Calculated properties

When VSCl (C2/m) is calculated with Boltzmann equation in r²SCAN+rVV10, the Wigner coherence term as a fraction of the total lattice thermal conductivity at 300 K (r2SCAN, Boltzmann transport) is 0.61 % and the average frequency-normalised phonon linewidth at 300 K (Boltzmann transport, r2SCAN) is 0.95 %. We ran DFT (r2SCAN) on Lu2CaO4 (Cmcm) and found that its E_form is -3.6 eV/atom.